DFT results

[LDA] Li5AgCl6 [C2/m], neutral Ag interstitial, 24-atom cell: greatest distance moved by any host atom = 0.458 angstrom
[PBE] TiRuO4 [#113]: K0 = 232 GPa